Calculated properties

1. the gas-phase reaction AlH2(SH) → AlH + H2S: transition-state theory on CCSD(T)//PBE0-D3(BJ) (remark: not checked against measurements) base-10 logarithm of the high-pressure limiting rate constant (in s⁻¹) at 200 °C -17.2, base-10 logarithm of the high-pressure limiting rate constant (in s⁻¹) at 300 °C -11.8, base-10 logarithm of the high-pressure limiting rate constant (in s⁻¹) at 400 °C -8.0
2. InGaZnO4 (space group P2/m), S at the O position, cation-ordered structure, O site coordinated by 3 In + 1 Zn (mean distance 2.12 Å), total magnetic moment 0 μB for q = +4 and 1 μB for q = +3: r2SCAN (remark: it has rearranged away from the named sites; one charge is never the lowest (negative U); an unsure charge correction; one vibration describes it poorly; such barriers missed their lab check, and real ones can be far lower) classical hole capture barrier at charge +3 from the configuration coordinate diagram 0.38 eV
3. Ca7Tl3N2 (space group Cmmm), r2SCAN cell and atomic positions, with b > a > c: r2SCAN average carrier speed at the Fermi level 5.13 ×10⁵ m/s
4. conversion of Al(N(CH3)2)2* and RhF6* into Al(N(CH3)2)2F* and RhF5* on aluminum/rhodium-terminated RhAl(110): harmonic transition-state theory on r2SCAN+rVV10//rev-vdW-DF2 (remark: the same calculation in rev-vdW-DF2 missed its lab check on barriers; the path may rise further; only an estimate, as no saddle converged; further bonds break past the saddle) log10 of the reverse rate constant in s⁻¹ at 300 °C, per site at unit coverages -25.6
5. amorphous MoO3 with 4.1 OH per nm² (a model of molybdenum's native oxide), reaction C2H5O* → C2H4 + OH* at a full inhibitor layer of ethanol (bound by EtOH + OH* → C2H5O* + H2O; 3.4 per nm²), 1.46 nm² cell: ωB97M-V//r2SCAN+rVV10 (remark: r2SCAN+rVV10 missed its lab check on layers' densities and losses; from a constrained structure, not a true saddle; one patch of a glass that a learned potential made) kinetic barrier 1.83 eV
6. amorphous In-Zn oxide (In:Zn = 1:5), O atom (bonded to 1 In and 3 Zn; 3.06 Å from the defect) at interstitial H (charge -1; as a hydroxyl; nearest metals Zn at 2.4 Å, Zn at 2.4 Å, Zn at 2.6 Å, Zn at 2.8 Å and Zn at 2.9 Å): r2SCAN (remark: such values missed their lab check; a learned potential made the glass; it may ionize in a larger cell; metals trap two of the electrons, and in HSE06 such forms are almost never as stable as charge +1; includes a lasting rearrangement of the glass) C_Q (e²qQ/h) of ¹⁷O 1.51 MHz, η_Q 0.48
7. amorphous indium gallium zinc oxide with an atomic ratio of In:Ga:Zn = 3:1:1, In atom (bonded to 5 O at 2.05 to 2.17 Å), quenched sample no. 1, free of defects: r2SCAN (remark: such values missed their lab check, which had only other elements; a learned potential made the glass) ¹¹⁵In nuclear quadrupole coupling constant (C_Q) 154 MHz, η_Q 0.61
8. hydroxylated wurtzite ZnO(10-10), with 3.0 terminal OH, 3.0 bridging OH and 3.0 H2O per nm², surface O atom (bonded to 2 H and Zn; donating 2 H bonds to O; level with the surface's top heavy atom; one of 4 alike): PBEsol ΔSCF on r2SCAN+rVV10 geometries O 1s BE (vs. E_vac, one-point calibration to experiment) 537.17 eV, O 1s binding energy shift relative to the substrate peak 2.12 eV
9. the aqueous cleavage of the Si-O bond of Si(CH3)3-OSi(CH3)3 by water, 3 further explicit waters, in pure water, direct path with no adduct: ωB97M-V/C-PCM//B3LYP-D4 (remark: this method missed its lab check; the change with temperature is unreliable) log10 of the Eyring rate constant per bond (s⁻¹) in pure water at 80 °C -14.7, log10 of the Eyring rate constant per bond (s⁻¹) in pure water at 160 °C -11.5
10. corundum-type Ga2O3, B at the Ga position, neutral, B relaxed off-center: HSE06 B–O distance for the 3 nearest O atoms among the neighbors of B and of its initial site 1.41 angstrom, B–O stretching force constant for the 3 nearest O atoms among the neighbors of B and of its initial site 17.9 eV/Å², length of the 4th to 6th shortest B···O contacts among O atoms neighboring B or its site before relaxation 2.87 angstrom, B–O bond-stretching force constant (4th to 6th closest O atoms among the neighbours of B and of its original site) -1.0 eV/Å²
11. tetragonal (P42/nmc) HfO2 with C on 3.12% of the cation sites, stress-free, one quasi-random Hf31CO64 cell: PBEsol (remark: not checked against measurements; the tetragonal cell is distorted, and is tetragonal only on average) calculated band gap (counting any defect levels) 4.34 eV
12. Ag(100) slab, initially bare, with Br surface coverage of 18.1 atoms per square nanometre, A = 1.33 nm² per surface cell: r2SCAN+rVV10 (remark: a rebuilt layer, which a real surface needn't reach; from a provisional projection) ⟨ICOHP⟩ of intact Ag–Ag back bonds prior to surface modification (lifted surface Ag bearing 4 added Br) -0.77 eV, average ICOHP per intact back bond to Ag on the modified surface (raised surface Ag coordinated by 4 added Br) -0.42 eV
13. β-Si3N4(0001) with surface group densities of 6.0 nm⁻² for NH2 and 6.0 nm⁻² for NH, etch step (*N)2(*NH)Si(OH) + HCOOH(g) → (*N)(*NH)Si(OCHO)(OH) + *NH (HCOOH breaking the Si-N back bond (to *N)), 1.50 nm² slab model: transition-state theory on HSE06-D3(BJ)//r2SCAN+rVV10 (remark: r2SCAN+rVV10 missed its lab check on barriers; a higher saddle may lie on the way) log10 of the reaction rate per free site in s⁻¹ from the gas phase at 1 Torr and 25 °C -20.6, log10 of the reaction rate per free site in s⁻¹ from the gas phase at 1 Torr and 250 °C -11.4, log10 of the reaction rate per free site in s⁻¹ from the gas phase at 1 Torr and 600 °C -6.3, log10 k (k in s⁻¹, reaction from the adsorbed state, 25 °C) -20.2, log10 k (k in s⁻¹, reaction from the adsorbed state, 250 °C) -6.3, log10 k (k in s⁻¹, reaction from the adsorbed state, 600 °C) 1.2
14. bare C54-TiSi2(001), Ti atom (in Cl3Ti; bonded to 3 Cl, and to 2 Si and 2 Ti of the surface) of reacted TiCl4 (split into Cl3Ti (on Si and Ti) and Cl (on Ti)), coverage 0.64 per nm²: r2SCAN ΔSCF on r2SCAN+rVV10 geometries (remark: not checked against measurements; the thin slab distorts; the surface is metastable, as it has a lower form; other products may be lower; less sure for a transition metal in a compound) work-function-corrected Ti 2p3/2 binding energy shift vs. Ti with 4 bonded Cl neighbours in TiCl4 vapour (Φ of the adsorbate-free surface added) -6.79 eV, initial-state Ti 2p3/2 CLS vs Ti bonded to 4 Cl in TiCl4(g), after adding Φ of the adsorbate-free surface -3.16 eV, core-hole screening part of ΔE_B(Ti 2p3/2) relative to Ti coordinated by 4 Cl in TiCl4(g), with the adsorbate-free work function Φ added -3.63 eV
15. monoclinic As2Se3 (space group P21/c), interstitial Si: HSE06 (remark: a lower state may be missing; this method missed its lab check) (2+/0) charge transition level above the VBM 0.84 eV, (2+/0) charge transition level below the CBM 1.22 eV
16. C-type Sc2O3, Al at the Sc position, Wyckoff site 8a, coordination number 6 with O ligands, mean distance 2.12 Å, optimal growth conditions for this dopant, elemental-referenced chemical potentials -6.63 eV (Al) and -8.01 eV (Sc): r2SCAN with HSE06 band edges + a polaron self-interaction correction (remark: not checked against measurements) E_f(q = +1, E_F = E_VBM) -0.03 eV
17. amorphous GaZnO_x (Ga/Zn = 1/1), O atom (neighbours Zn at 1.96 Å (which has 3 O), Zn at 2.03 Å (4 O), Zn at 2.05 Å (4 O), Zn at 2.22 Å (4 O); 4.25 Å from the defect) at an O vacancy holding one H (charge 0; as H on metal; the missing O was bonded to 1 Ga and 3 Zn; nearest metals Ga at 1.9 Å, Zn at 2.4 Å, Zn at 2.6 Å, Ga at 2.8 Å and Zn at 2.9 Å): LAK on r2SCAN geometries (remark: a learned potential made the glass; this form is never the stable one in HSE06) s-projected atomic spin population (PAW sphere) 0.005 electrons, n_p↑ − n_p↓ within the atomic PAW sphere 0.090 electrons
18. short-circuited ZrN(111)/Al0.75Sc0.25N(0001)/ZrN(111) capacitor with a wurtzite film and N-terminated electrodes, monodomain film with 8 cation planes, chemically ordered with the minority cation in zigzag chains, lattice mismatch taken up by straining the rocksalt ZrN: PBEsol with a finer k-mesh on r2SCAN+rVV10 geometries (remark: the same calculation in r2SCAN+rVV10 missed its lab check; an electrode reconstructed; an interface reacted; includes any change in the interface's bonding) Φ_n(P away from electrode) − Φ_n(P toward electrode) 0.50 eV
19. 4H-SiC (space group P63mc), Be at the C position, at the k site of the C sublattice, magnetization 2 μB (charge state +2) and 3 μB (charge state +1), metastable geometry in charge state +2: HISS (remark: it has rearranged away from the named sites; one charge is never the lowest (negative U); such values missed their lab check) Franck–Condon relaxation energy in charge state +2 after a vertical transition from charge state +1 1.11 eV, Franck–Condon relaxation energy in charge state +1 after a vertical transition from charge state +2 1.40 eV
20. a free-standing (111) film of 5 cation layers cut from monoclinic (P21/c) HfO2, with 2 × (O replaced by NH) on each face per 49 Å² cell: PBEsol on r2SCAN+rVV10 geometries (remark: not checked against measurements) surface energy per unit area (mean of both faces, relative to the crystal and free NH3 and H2O at 0 K) 1.96 J m-2, excess energy over the bulk monoclinic (P21/c) polymorph and free NH3 and H2O molecules at 0 K 593.8 meV per cation, E_sub per O replaced by NH (referenced to the clean slab, NH3 consumed, H2O formed, negative if favored) 0.844 eV
21. bulk crystalline AlF3 (space group R-3c), etch reaction AlF3(s) + THF(g) → AlF3(THF)(g): HSE06-D3(BJ)//r2SCAN+rVV10 (remark: only r2SCAN+rVV10 has a lab check's verdict) overall reaction energy per atom removed 1.45 eV
22. wurtzite CdS (space group P63mc), Si at the S position: DD-RSH-CAM (remark: a further charge may be stable) highest stable charge state 4 e
23. InAs:S (F-43m, N_S = 5.6×10²⁰ cm⁻³, 3.12% of As sites), periodic impurity array (q = 0), undoped r2SCAN+rVV10 latt. params., w/o SOC: r2SCAN (remark: the same calculation in HSE06 missed its lab check) calculated change in E_g with doping (host-like valence edge to host-like conduction edge) -0.029 eV
24. Cu (space group Fm-3m), pair of substitutional Mo and P atoms on the Cu sublattice, 108-site supercell, pair separation 4.46 Å, lattice-site separation 4.37 Å, 2 common host neighbors: r2SCAN V_rel(pair) − ΣV_rel(isolated defects) 0.1 Å^3, largest displacement among the host lattice atoms 0.06 angstrom, Mo Bader charge 0.55 e, shortest Mo-Cu interatomic distance 2.56 angstrom, Mo off-site displacement 0.02 angstrom, P Bader charge -0.56 e
25. gaseous MoO2Cl(OMe), name: chloro(methoxo)dioxomolybdenum: ωB97M-V//ωB97X-D3(BJ) Mo 4d character of the excess-electron orbital in the relaxed anion 63 %, O 2p character of the excess-electron orbital in the relaxed anion 20 %, Cl 3p character of the excess-electron orbital in the relaxed anion 8 %, contribution from outside the free atoms' occupied shells to the extra electron's orbital in the optimised anion 6 %, root-mean-square (RMS) radius of the orbital occupied by the extra electron in the geometry-optimized anion 1.6 angstrom
26. gas-phase dissociative ionization e⁻ + Zn(CH2tBu)Cl → Zn(CH2tBu)⁺ + Cl + 2 e⁻: r2SCAN-D4//ωB97X-D3(BJ) (remark: not checked against measurements) reaction threshold energy from thermochemistry at 0 K 11.44 eV
27. Si2Cl6* → 2 SiCl3* on the Si-terminated PtSi(011) surface (b < a < c): rev-vdW-DF2 (remark: this method missed its lab check; DFT didn't follow the whole path) reaction barrier measured from the adsorbed reactant 0.45 eV, TS energy vs. gas-phase reactant -0.05 eV
28. β-phase ZrF4(-111), ligand transfer F* + SiHCl(CH3)2 → Cl* + SiHF(CH3)2, which hands Cl to a top Zr atom (originally bonded to 6 F), A = 1.80 nm² per surface cell: r2SCAN+rVV10 q_TS(Zr) of the reacting atom (Bader) 2.86 e, q_TS(F) of the reacting atom (Bader) -0.80 e, q_TS(Si) of the reacting atom (Bader) 2.91 e, q_TS(Cl) of the reacting atom (Bader) -0.67 e
29. a-Al2O3 slab with 7.2 surface OH per nm², reaction O-H* + Ru(EtCp)2 → O-Ru(EtCp)* + EtCpH (Ru(EtCp)2 = bis(ethylcyclopentadienyl)ruthenium), lateral cell area 1.11 nm², under 10 Pa of gas: transition-state theory on rev-vdW-DF2//r2SCAN+rVV10 (remark: this method missed its lab check on sticking probabilities; one patch of a glass that a learned potential made; the slab has a lower form) base-10 logarithm of the reverse rate coefficient in s⁻¹ at 250 °C 8.8, log10 of the probability of reaction per gas-surface collision at 250 °C -16.1
30. amorphous In2O3, O atom (bonded to 4 In at 2.09 to 2.33 Å), defect-free, quenched sample 1: r2SCAN with semicore states (remark: such values missed their lab check; a learned potential made the glass) C_Q (e²qQ/h) of ¹⁷O 1.21 MHz
31. clean cobalt (0001) versus OH-terminated amorphous SiO2 (4.1 OH/nm²), initial uptake of tetrakis(dimethylamido)molybdenum with no inhibitor, at 10 Pa precursor: transition-state theory on rev-vdW-DF2//r2SCAN+rVV10 (no better than guessing on published processes) (remark: this method missed its lab check on sticking probabilities; first steps on ideal surfaces, not a film's selectivity; one patch of a glass that a learned potential made; the slab has a lower form; this approach missed its lab check on selectivity; uptake on Co(0001) may be too high; uptake on SiO2 may be too high) log10[uptake rate on Co(0001) / uptake rate on SiO2] at 150 °C 0.0, log10[uptake rate on Co(0001) / uptake rate on SiO2] at 250 °C 0.0, log10[uptake rate on Co(0001) / uptake rate on SiO2] at 350 °C 0.0
32. Al3Ti (space group I4/mmm), (103) surface, outer planes as cut: Al/Ti/Al/Al at depths of 0.0/0.6/1.1/1.7 Å, axes: 3.8 × 3.8 × 8.6 Å: optB88-vdW//rev-vdW-DF2 (remark: not checked against measurements) surface energy per unit area (at mid-range chemical potentials) 2.23 J m-2